Within r²SCAN+rVV10, MnH3C7O3 (P-1, triclinic) is found to have a mean atoms-in-molecules (AIM) basin volume for Mn of 9.2 Å³, a mean atoms-in-molecules (AIM) basin volume for H of 6.0 Å³, a mean atoms-in-molecules (AIM) basin volume for C of 10.3 Å³ and a mean atoms-in-molecules (AIM) basin volume for O of 19.3 Å³.
Within r²SCAN+rVV10, C10H12N8S2Zn (C2/c, monoclinic) is found to have a mean atoms-in-molecules (AIM) basin volume for Zn of 11.6 Å³, a mean atoms-in-molecules (AIM) basin volume for C of 9.0 Å³, a mean atoms-in-molecules (AIM) basin volume for N of 15.3 Å³, a mean atoms-in-molecules (AIM) basin volume for H of 6.4 Å³ and a mean atoms-in-molecules (AIM) basin volume for S of 33.6 Å³.
C12H8Br2O2S (C2/c) was studied in r²SCAN+rVV10, where its mean atoms-in-molecules (AIM) basin volume for C equals 11.2 Å³, its mean atoms-in-molecules (AIM) basin volume for H equals 6.6 Å³, its mean atoms-in-molecules (AIM) basin volume for O equals 17.4 Å³, its mean atoms-in-molecules (AIM) basin volume for S equals 6.9 Å³ and its mean atoms-in-molecules (AIM) basin volume for Br equals 36.5 Å³.
Within r²SCAN+rVV10, Pb3HgO3 (R-3, rhombohedral) is found to have a mean atoms-in-molecules (AIM) basin volume for Pb of 26.8 Å³, a mean atoms-in-molecules (AIM) basin volume for Hg of 37.7 Å³ and a mean atoms-in-molecules (AIM) basin volume for O of 14.9 Å³.
Within r²SCAN, Y4InC2S (P-6m2, hexagonal) is found to have a mean atoms-in-molecules (AIM) basin volume for Y of 15.3 Å³, a mean atoms-in-molecules (AIM) basin volume for In of 40.1 Å³, a mean atoms-in-molecules (AIM) basin volume for C of 20.8 Å³ and a mean atoms-in-molecules (AIM) basin volume for S of 26.6 Å³.
SnSi2Te6 (C2/c, monoclinic) was studied in r²SCAN+rVV10, where its mean atoms-in-molecules (AIM) basin volume for Sn equals 27.5 Å³, its mean atoms-in-molecules (AIM) basin volume for Si equals 17.1 Å³ and its mean atoms-in-molecules (AIM) basin volume for Te equals 38.2 Å³.
Within r²SCAN+rVV10, La4BiSb2Te (P2/m, monoclinic) is found to have a mean atoms-in-molecules (AIM) basin volume for La of 24.7 Å³, a mean atoms-in-molecules (AIM) basin volume for Bi of 46.5 Å³, a mean atoms-in-molecules (AIM) basin volume for Sb of 44.8 Å³ and a mean atoms-in-molecules (AIM) basin volume for Te of 44.2 Å³.
HoMn6Ge6 (P6/mmm, hexagonal) was studied in r²SCAN, where its mean atoms-in-molecules (AIM) basin volume for Ho equals 14.7 Å³, its mean atoms-in-molecules (AIM) basin volume for Mn equals 11.7 Å³ and its mean atoms-in-molecules (AIM) basin volume for Ge equals 17.2 Å³.
C12H8Br2CoN4 (Pnnm, orthorhombic) was studied in r²SCAN+rVV10, where its mean atoms-in-molecules (AIM) basin volume for Co equals 10.7 Å³, its mean atoms-in-molecules (AIM) basin volume for C equals 10.7 Å³, its mean atoms-in-molecules (AIM) basin volume for N equals 18.5 Å³, its mean atoms-in-molecules (AIM) basin volume for H equals 5.8 Å³ and its mean atoms-in-molecules (AIM) basin volume for Br equals 33.0 Å³.
Cu6TiTaS8 (P-4m2) was studied in r²SCAN, where its mean atoms-in-molecules (AIM) basin volume for Cu equals 14.2 Å³, its mean atoms-in-molecules (AIM) basin volume for Ti equals 9.1 Å³, its mean atoms-in-molecules (AIM) basin volume for Ta equals 12.9 Å³ and its mean atoms-in-molecules (AIM) basin volume for S equals 27.8 Å³.
Li2CaSi (Pmmn) was studied in r²SCAN, where its mean atoms-in-molecules (AIM) basin volume for Li equals 4.1 Å³, its mean atoms-in-molecules (AIM) basin volume for Ca equals 16.6 Å³ and its mean atoms-in-molecules (AIM) basin volume for Si equals 58.3 Å³.
Within r²SCAN, MgGa6 (P4/mmm, tetragonal) is found to have a mean atoms-in-molecules (AIM) basin volume for Mg of 6.2 Å³ and a mean atoms-in-molecules (AIM) basin volume for Ga of 20.5 Å³.